crystal, symmetry, system, theory, remark, result
YF3 (bulk), Pnma, etch reaction YF3(s) + 3 HCl(g) → YCl3(g) + 3 HF(g), r2SCAN+rVV10, -, overall reaction energy per atom removed 4.93 eV
"disordered RuO2/Ru(0001) with 3.8 OH nm⁻², a stand-in for ruthenium's native oxide", -, "reaction O-[C4H12NSi]* + MoCl5 → O-MoCl4* + [C4H12NSi]Cl* at a full inhibitor layer of bis(dimethylamino)dimethylsilane (bound by SiMe2(NMe2)2 + H* → SiC4H12N* + C2H7N; 1.9 per nm²), less one molecule per cell,, 1.57 nm² supercell, gas pressure 10 Pa", transition-state theory on optB88-vdW//r2SCAN+rVV10, "not checked against measurements; a lower path may exist; from a constrained structure, not a true saddle; its electronic state is in doubt; one patch of a glass that a learned potential made; with estimated vibrations", Arrhenius activation energy of the reaction from the adsorbed state (400 °C) 5.22 eV; log10 of the rate constant of the reaction from the adsorbed state in s⁻¹ (400 °C) -25.8; log10 of the reaction probability per collision (400 °C) -23.0
SiC, P63mc, "4H, relaxed (pure) shear in the (10-10)[-12-10] system", RPBE, the same calculation in r2SCAN missed its lab check, ideal shear strength (first peak of the true stress) 33.8 GPa
Ti(NMe2)4 adsorbed on β-Si3N4(0001) with 6.0 OH and 6.0 NH per nm², -, "coverage 0.67 per nm², reacted: TiC8H25N4 (with H from the surface, on O)", ωB97M-V//r2SCAN+rVV10, "not checked against measurements; the surface is metastable, as it has a lower form; other products may be lower", reactive adsorption energy from the gas (negative if exothermic) -1.61 eV
oxidative addition reaction Co(CO)3 + SiH2Cl2 → Co(SiH2Cl)Cl(CO)3 in the gas phase, -, -, transition-state theory with Eckart tunneling on PBE0-D3(BJ)//ωB97X-D3(BJ), the same calculation in ωB97M-V missed its lab check on rates; may be far slower at low pressure, "log10 of the rate constant in cm³ molecule⁻¹ s⁻¹ (100 °C, high-pressure limit) -15.2; log10 of the rate constant in cm³ molecule⁻¹ s⁻¹ (200 °C, high-pressure limit) -15.1; log10 of the rate constant in cm³ molecule⁻¹ s⁻¹ (300 °C, high-pressure limit) -15.0; log10 of the rate constant in cm³ molecule⁻¹ s⁻¹ (400 °C, high-pressure limit) -15.0"
reaction Ni(NO)* → Ni* + NO* on Ni-terminated δ-Ni2Si(100) (axes b < a < c), -, -, harmonic transition-state theory on rev-vdW-DF2, this method missed its lab check on barriers; an earlier saddle may be higher, "log10 of the forward rate constant in s⁻¹ (200 °C) 7.7; log10 of the forward rate constant in s⁻¹ (300 °C) 8.4; log10 of the forward rate constant in s⁻¹ (400 °C) 8.9; log10 of the backward rate constant in s⁻¹ (300 °C, per site at unit coverages) 9.5"
In-Zn-O in the amorphous phase (In:Zn at. ratio 1:2), -, "Zn atom (neighbours O at 1.97, 1.98, 2.03 and 2.11 Å; nearest metal Zn at 2.90 Å; 3.22 Å from the defect) at interstitial H (charge 0; as H on metal; nearest metals Zn at 1.8 Å, Zn at 1.8 Å, In at 3.0 Å, In at 3.1 Å and Zn at 3.2 Å)", r²SCAN, a learned potential made the glass; the structure isn't a minimum in HSE06; the isotropic part lacks core polarization; this form is never the stable one in HSE06, isotropic ⁶⁷Zn hyperfine coupling -6.8 MHz; principal ⁶⁷Zn hyperfine value (smallest in size) -5.9 MHz; principal ⁶⁷Zn hyperfine value (middle in size) -6.7 MHz; principal ⁶⁷Zn hyperfine value (largest in size) -7.7 MHz
gaseous TiF(NH2), -, name: amidofluorotitanium, PBE0-D3(BJ)//ωB97X-D3(BJ), "the singlet is spin-contaminated, so the true gap is probably about twice this", electronic energy of the singlet relative to the triplet 0.42 eV
amorphous Zr2Al2O7, -, "reaction Al-O + HF → Al-F + H-O of one molecule with one Al-O bond, lowest found in a search over such bonds", rev-vdW-DF2 on r2SCAN+rVV10 geometries, the same calculation in r2SCAN+rVV10 missed its lab check on reaction energies; a learned potential made the glass; the search is unsure in glasses with a metal; the attacked bond doesn't fully break, "reaction energy (from the free gas and the empty glass, negative if favourable) -1.05 eV"
clean 2×1-reconstructed Si(001) surface, -, "band of the bend of SiH bonded to two Cl and Ge (the higher in wavenumber of 2 such; one mode per cell) at the reacting site after the step SiH2Cl2(g) → SiHCl2* + H* (at the two atoms of one dimer (bare Si and bare Ge)), supercell cross-section 2.4 nm²", r2SCAN+rVV10, the product may have lower forms, harmonic wavenumber 781 cm-1
fcc Ir, -, "Ta–vacancy pair moving on the Ir sublattice, path: the lowest for long-range travel", RPBE, a rival form or path lies close; the same calculation in PBEsol missed its lab check, lowest principal value of the saddle's elastic dipole less the ground state's orientation average (positive if it expands the crystal) -3.9 eV; middle principal value of the saddle's elastic dipole less the ground state's orientation average (positive if it expands the crystal) 6.3 eV; highest principal value of the saddle's elastic dipole less the ground state's orientation average (positive if it expands the crystal) 19.3 eV
the reaction W(CH3)2* → W(CH2)(CH3)* + H* on W(110), -, -, RPBE//rev-vdW-DF2, this method puts whole depositions too far uphill, reaction energy (each species adsorbed separately) -0.02 eV
Cu(111) clean surface, -, "reaction SiH4 → SiH3* + H* (dissociative adsorption), periodic surface cell, 0.88 nm²", r2SCAN+rVV10, this method missed its lab check on barriers, activation barrier (from the adsorbed state) 0.01 eV; transition-state energy (relative to the separated reactants) -0.59 eV; reverse barrier 0.52 eV; overall barrier (largest rise from any state to a later one) 0.01 eV
O + Hg system (two neutral atoms in free space), -, lowest-energy electronic solution found, scalar-relativistic r2SCAN, -, energy of the next electron configuration found above the lowest (1.8 Å apart) 0.33 eV; energy of the next electron configuration found above the lowest (2 Å apart) 0.42 eV
removal of one oxygen atom from an isolated AsOCl3 molecule to leave AsCl3, -, -, B2GP-PLYP-D3(BJ)//ωB97X-D3(BJ), not checked against measurements, bond dissociation energy at 0 K 2.97 eV
B + Cs system (two neutral atoms in free space), -, "lowest-energy state found, zero impact parameter, as a function of c.m. collision energy", scalar-relativistic Hartree-Fock, not checked against measurements; the basis may hold a barely bound electron too tightly, distance of closest approach (at 1000 eV) 0.4171 Å